crystal & space group & case & theory & remark & result \\
\hline
epsilon-Hf$_3$N$_2$(01$\bar{1}$5) slab & - & - & the study of adsorption in HSE06+D4 (starting from r2SCAN's structures) & - & adsorption energy of hydrogen from HSE06 with the D4 dispersion correction -1.61 eV \\
KZnAs & P6$_3$/mmc, hexagonal & start: r²SCAN & G0W0@r2SCAN & - & minimum direct G0W0 band gap (r2SCAN starting point) 1.35 eV; E$_g$,dir − E$_g$ (G0W0 on r2SCAN) 0.00 eV \\
Mg$_4$TeSe$_2$S & P$\bar{4}$m2, tetragonal & arsenic incorporated on the selenium sublattice & the study of a defect (r2SCAN+rVV10, along one configuration coordinate) & - & defect emission linewidth (FWHM) at room temperature 0.40 eV; Huang-Rhys factor of the defect 14.8 \\
Ba3YCr4(PO4)8 & C2 & - & r2SCAN+U & the magnetic order is undecided & maximum on-site magnetic moment 2.28 μ_B; magnetic polarization J 0.17 T; energy by which FM order is favored over the best competing order 0.0 meV per magnetic atom \\
ScMg$_2$Cu & Cmcm, orthorhombic & - & DFT-r2SCAN & - & calculated band gap E$_g$ 0.00 eV \\
AgSbSe & C2/m, monoclinic & - & r2SCAN+rVV10 & - & formation energy -0.07 eV atom⁻¹ \\
Ca$_2$RhZn$_6$(11$\bar{2}$0) slab & R$\bar{3}$m, rhombohedral & - & DFT-r2SCAN & - & specific surface energy 0.93 J m-2 \\
ScPd2Au & Pmmn & - & r2SCAN+rVV10 & - & incompressibility 160 GPa \\